Within PET-OMat-S (machine-learned potential), Ga2AgLiTe4 (No. 82) is found to have a lowest optical phonon at the zone centre (negative if imaginary) of 36.58 cm⁻¹.

Within r²SCAN, CuMgF4 (No. 14) (lattice fixed to that of MgAgF4) is found to have a lowest optical phonon at the zone centre (negative if imaginary) of 93.97 cm⁻¹.

Within PBEsol, SnMo3 (No. 123) is found to have a lowest optical phonon at the zone centre (negative if imaginary) of -67.02 cm⁻¹.

Within PBEsol, Cd3Zn2S4Se (R3m) (-1.5% uniaxial strain along [11-20]) is found to have a lowest optical phonon at the zone centre (negative if imaginary) of 25.93 cm⁻¹.

Within PBEsol, LuZnAsO (R-3m) is found to have a lowest optical phonon at the zone centre (negative if imaginary) of 65.59 cm⁻¹.

Within LDA, AlS (P63/mmc) is found to have a lowest optical phonon at the zone centre (negative if imaginary) of 26.92 cm⁻¹.

Within PET-OMat-S (machine-learned potential), Pb7SnTe8 (P4/mmm) is found to have a lowest optical phonon at the zone centre (negative if imaginary) of -47.30 cm⁻¹.

Ga3Cd (No. 123) was studied in PBEsol, where its lowest optical phonon at the zone centre (negative if imaginary) equals 55.12 cm⁻¹.